Calculated properties

otherwise H-passivated (110) surface of Si, band of the rock of GeH3 bonded to Si (mixed with the motion of the slab's own bonds; 2 modes per cell) at the reacting site before the step GeH3* → GeH* + H2(g) (at two bonded surface atoms (Si-GeH3 and Si-H)), 1.3 nm² per periodic cell by r2SCAN+rVV10 => share of the assigned vibration in the band 79 %
lone Nb adatom on a coherently strained 2 ML Nb overlayer on Ta(110) by r2SCAN+rVV10 (remark: not checked against measurements; functionals disagree on its spin; the added element's arrangement is assumed) => surface migration energy by the hopping mechanism, easiest direction 0.237 eV
CF4/a-SiO2 (dried surface, strained exposed Si, 1.4 free OH nm⁻²), molecular adsorbate, areal density 0.69 nm⁻² by rev-vdW-DF2//r2SCAN+rVV10 (remark: the same calculation in r2SCAN+rVV10 missed its lab check; one small patch, and a learned potential made the glass; the surface is metastable, as it has a lower form) => ΔE_ads (negative means binding) -0.24 eV
a-InGaZnO4, Zn atom (bonded to 4 O; 3.55 Å from the defect) at an O vacancy holding one H (charge -1; as H on metal; the missing O was bonded to 2 Ga and 1 Zn; nearest metals Ga at 1.9 Å, Zn at 2.1 Å, Ga at 2.7 Å, Ga at 3.1 Å and Zn at 3.4 Å) by LAK on r2SCAN geometries (remark: such values missed their lab check; a learned potential made the glass; it may ionize in a larger cell; metals trap two of the electrons, and in HSE06 such forms are almost never as stable as charge +1) => C_Q (e²qQ/h) of ⁶⁷Zn 32.5 MHz
wurtzite Al0.67Sc0.33N(0001) thin-film capacitor with its top and bottom Pt(111) electrodes shorted together, 8 cation planes thick, ordered alloy with zigzag chains of the rarer cation, fcc Pt strained to fit the film, abrupt single-domain model, with Si in place of all the outermost cations at its top interface, polarized away from the top interface by TASK on r2SCAN+rVV10 geometries (remark: not checked against measurements) => through-thickness electric field in the film (positive along P, negative against it) 2.2 MV/cm
amorphous indium gallium zinc oxide with an atomic ratio of In:Ga:Zn = 2:1:1, O atom (bonded to 2 In and 1 Ga; 2.58 Å from the defect) at interstitial H (charge -1; as H on metal; nearest metals Ga at 1.8 Å, In at 2.1 Å, Zn at 2.6 Å, Zn at 2.7 Å and In at 3.0 Å) by HSE06 on r2SCAN geometries (remark: such values missed their lab check; a learned potential made the glass; usually not the lowest form at this charge) => C_Q(¹⁷O) 4.53 MHz
one Li atom on free-standing monolayer 1H-WSe2 with two neighbouring Se vacancies in the upper face by HSE06+rVV10 on r2SCAN+rVV10 geometries (remark: not checked against measurements) => out-of-plane diffusion barrier across the sheet from the top side, from the landing site 4.04 eV, ΔE‡ for upward passage through the sheet, relative to the landing site on the lower face 3.61 eV
the gas-phase reaction MnEt(CO)5 → Mn(CO)5 + Et by CCSD(T)//PBE0-D3(BJ) (remark: a large T1 diagnostic) => ΔH_diss(298 K) of the bond 196.6 kJ mol⁻¹
single Pt-for-Ir substitution 0.8 Å under the terminating Si plane of IrSi(011), b < a < c setting by rev-vdW-DF2 => Pt height above the topmost atoms of the clean surface -0.66 Å, deviation of the platinum atom from the regular lattice position 0.21 Å, minimum Pt–Si interatomic distance 2.41 Å, minimum Pt–Ir interatomic distance 2.81 Å, atoms-in-molecules (AIM) charge of platinum -0.95 e, maximum host-atom displacement 0.13 Å
CH4* → CH3* + H* on Rh(211) by harmonic transition-state theory on r2SCAN+rVV10//rev-vdW-DF2 (remark: the same calculation in rev-vdW-DF2 missed its lab check on barriers; the slab's lower magnetic state isn't used) => log10(kf/s⁻¹) at 200 °C 8.2, log10(kf/s⁻¹) at 300 °C 8.9, log10(kf/s⁻¹) at 400 °C 9.4, base-10 logarithm of the per-site reverse rate constant in s⁻¹ at 300 °C and unit coverages 6.1, log10 of the reactive sticking coefficient at 300 °C -1.5
arsenic–silver neutral-atom pair in isolation, lowest state found, E(AB) − E(A) − E(B) by scalar-relativistic r2SCAN (remark: not checked against measurements) => interaction energy at a separation of 0.3 Å 9532.1 eV, interaction energy at a separation of 0.4 Å 4490.7 eV, interaction energy at a separation of 0.45 Å 3210.5 eV, interaction energy at a separation of 0.5 Å 2281.4 eV, interaction energy at a separation of 0.6 Å 1234.5 eV, interaction energy at a separation of 0.7 Å 727.5 eV
gas-phase dissociation AlMe2(OH)⁻ → AlMe2 + OH⁻ by ωB97M-V//ωB97X-D3(BJ) (remark: not checked against measurements; the ion is at best metastable) => energy of dissociation at 0 K 3.74 eV
gaseous SnH2(NH3), name: amminedihydridotin by binary-encounter-Bethe (BEB) theory on Hartree-Fock orbitals with an ωB97M-V threshold (remark: not checked against measurements) => peak value of the total electron ionisation cross-section Q_ion 8.93 Å², electron ionization (EI) cross-section peak energy 54 eV
β-gallium oxide, Ti-O pair (Ti_Ga–O_i), lowest-energy structure taken separately for each charge by HSE (remark: not checked against measurements) => defect relaxation volume in charge state +1 at EF = E_VBM 7.8 Å3, relaxation volume in charge state +1 with the Fermi level at the conduction band minimum 15.2 Å3, slope of defect formation energy vs. (001) biaxial tensile strain, charge state +1, Fermi level at VBM -110 meV/%, dE_f/dε (uniaxial stress ∥ [100], tensile ε > 0, q = +1, EF = E_VBM) -4 meV/%
clean W(110), reaction [C2H6N]* + Hf(OiPr)4 → OiPr* + [C2H6N]Hf(OiPr)3 (Hf(OiPr)4 = tetraisopropoxohafnium) at a full inhibitor layer of bis(dimethylamino)dimethylsilane (bound by SiMe2(NMe2)2 → SiC4H12N* + C2H6N*; 1.3 per nm²), in-plane cell area 1.48 nm² by optB88-vdW//r2SCAN+rVV10 (remark: not checked against measurements) => reaction energy from the separated reactants to the separated products 0.44 eV
clean GaN(0001)-2×2 with Ga adatoms, band of the antisymmetric stretch of H bonded to two Ga (mixed with the symmetric stretch of H bonded to two Ga; one mode per cell) at the reacting site after the step H2O(g) → OH* + H* (at an adatom and the nearest rest atom (bare Ga and bare Ga)), 1.0 nm² cell by r2SCAN+rVV10 (remark: the product may have lower forms) => harmonic frequency ω 1372 cm⁻¹, harmonic wavenumber with deuterium substituted for hydrogen 971 cm⁻¹
decomposition of adsorbed SiH3N(C(CH3)(NCH(CH3)2))(CH(CH3)2) to adsorbed SiH2N(C(CH3)(NCH(CH3)2))(CH(CH3)2) and an adsorbed hydrogen atom on the Co/Si-terminated (100) surface of CoSi by harmonic transition-state theory on rev-vdW-DF2 (remark: this method missed its lab check on barriers; it probably has a faster way to split) => log10(kf/s⁻¹) at 200 °C 8.3, log10(kf/s⁻¹) at 300 °C 9.2, log10(kf/s⁻¹) at 400 °C 9.9, base-10 logarithm of the per-site reverse rate constant in s⁻¹ at 300 °C and unit coverages 7.4, log10 of the reactive sticking coefficient at 300 °C 0.0
SiHN(CH3)2* → SiN(CH3)2* + H* step on the Si-terminated RhSi(011) slab (MnP prototype, axes b < a < c) by rev-vdW-DF2 (remark: this method missed its lab check) => intrinsic activation energy of the surface step, from the adsorbed reactant 0.75 eV
CH3CH(CH3)O* → CH3C(CH3)O* + H* on Mo(110) by harmonic transition-state theory on RPBE//rev-vdW-DF2 => log10(kf/s⁻¹) at 200 °C 4.2, log10(kf/s⁻¹) at 300 °C 5.7, log10(kf/s⁻¹) at 400 °C 6.8, base-10 logarithm of the per-site reverse rate constant in s⁻¹ at 300 °C and unit coverages 6.4
threefold-coordinated Ge with two Si and one Ge neighbours and an unpaired dangling bond, near SiO2 on relaxed Si0.75Ge0.25(001), 1.4 Å into the Si0.75Ge0.25 from interface 1, total charge 0, reaction: Ge• + H2 → Ge-H + H by RPBE + transition-state theory with a kT/h prefactor (remark: one path at one site in one model; the released atom ends up bonded, not free; the same calculation in HSE06 missed its lab check) => log10(k_rev/s⁻¹) with zero-point energy correction at 125 °C 3.3, log10(k_rev/s⁻¹) with zero-point energy correction at 400 °C 7.5
the reaction Ir(EtCp)(CO)2* + O* → Ir(EtCp)(CO)* + CO2* on Ir(111) by r2SCAN+rVV10//rev-vdW-DF2 (remark: this method puts whole depositions too far uphill) => ΔE_rxn (species adsorbed separately) 0.35 eV
surface reaction Al(CH3)2BrCl* → Al(CH3)2Cl* + Br* on the Al-terminated γ-TiAl(110) surface by rev-vdW-DF2 => length of the breaking Al-Br bond in the transition state 2.76 Å, ν_imag of the transition state (magnitude, slab frozen) 65 cm⁻¹, q_ads(TS), net Bader charge -0.99 e, ZPE correction to the forward barrier -0.01 eV
Ta2C (space group P-3m1), Ru migration by the interstitial mechanism by HSE06 on r2SCAN geometries (remark: not checked against measurements; a lower, disordered structure isn't counted; a hybrid on so coarse a k-mesh is unreliable in a metal) => in-plane migration barrier, (001) plane 2.46 eV
the reaction SiHF* → SiF* + H* on Si-terminated tetragonal WSi2(112) by RPBE//rev-vdW-DF2 (remark: the surface itself rearranges; the barrier may be too low, as DFT didn't follow the whole path) => intrinsic activation energy of the surface step, from the adsorbed reactant 0.69 eV
regular Al-O bond near the interface of Al2O3 on Ga-terminated GaAs(001), 1.2 Å into the amorphous Al2O3 from interface 1, the upper cation-terminated (001) face of GaAs against Al2O3, total charge 0, reaction: Al-O + HF → Al-F + H-O by r²SCAN (remark: one path at one site in one model; the bonds that change differ from those named; may include a change elsewhere in the stack; the start is hardly a minimum; not checked against measurements) => forward reaction barrier 0.02 eV, energy of the final state relative to the initial state -1.56 eV
rutile (titanium dioxide), P at the Ti position by r2SCAN with HSE06 band edges + a polaron self-interaction correction (remark: this method missed its lab check on levels) => ZPL (h⁺ capture at q = 0) 3.07 eV, Franck-Condon shift dFC for capture of a hole by a center of charge 0 0.67 eV, average phonon energy ⟨ħω⟩ for hole trapping at a defect of charge 0 77 meV, S (Huang–Rhys, lower bound) for h⁺ capture at q = 0 8.6, classical activation energy for non-radiative capture of a hole by the defect with charge 0 2.16 eV, free-to-bound emission linewidth at 300 K (hole capture in charge state 0) 0.56 eV
aqueous half-reaction [MoOCl2(OH)2(H2O)]⁻ + e⁻ ⇌ [MoCl2(OH)4]²⁻ by ωB97M-V/C-PCM//B3LYP-D4 with no outer waters and a literature proton hydration energy (remark: the same calculation in ωB97M-V/SMD missed its lab check) => standard electrode potential relative to the standard hydrogen electrode (SHE) -0.82 V
sulfur–bromine neutral-atom pair in isolation, lowest state found, E(AB) − E(A) − E(B) by scalar-relativistic MP2 (remark: not checked against measurements) => interaction energy at a separation of 0.9 Å 159.1 eV, interaction energy at a separation of 1 Å 105.8 eV, interaction energy at a separation of 1.1 Å 69.06 eV, interaction energy at a separation of 1.2 Å 43.77 eV, interaction energy at a separation of 1.3 Å 26.76 eV, interaction energy at a separation of 1.4 Å 15.55 eV
bare, unpassivated (-111) surface of the monoclinic polymorph of HfO2, surface Hf atom (bonded to 6 O, and to O of the adsorbate; 1.3 Å below the adsorbate-free surface's top heavy atom) beside intact adsorbed MeOH, coverage 0.76 × 10¹⁴ cm⁻² by HSE06 ΔSCF on r2SCAN+rVV10 geometries (remark: its lab check passed, but had no case like this; its calibration, in a metal, may not carry over; less sure for a transition metal in a compound) => Hf 4f7/2 BE (vs. E_vac of the adsorbate-free surface, one-point calibration to experiment) 21.64 eV
gaseous Bi(SH), name: (sulfanyl)bismuth by ωB97M-V without VV10//ωB97X-D3(BJ) (remark: not checked against measurements) => static electronic polarizability (αxx + αyy + αzz)/3 10.7 Å3
zincite (zinc oxide), P at the Zn position, [defect] = 1×10²⁰ cm⁻³, q = +3, ignoring scattering from mobile carriers by r2SCAN + T-matrix and Boltzmann transport (remark: this method missed its lab check on dopants that give free carriers; the defect's scattering is probably a little low) => mean phonon-defect scattering rate τ⁻¹ at a frequency of 1.5 THz 8.6 ns⁻¹, mean phonon-defect scattering rate τ⁻¹ at a frequency of 2 THz 120 ns⁻¹, mean phonon-defect scattering rate τ⁻¹ at a frequency of 3 THz 130 ns⁻¹, mean phonon-defect scattering rate τ⁻¹ at a frequency of 4 THz 120 ns⁻¹
B1 zirconium nitride, P-vacancy pair (P_N–v_N), ground-state configuration along the migration path by GGA-PBEsol (remark: not checked against measurements) => trace of the relaxation volume tensor 11.5 Å3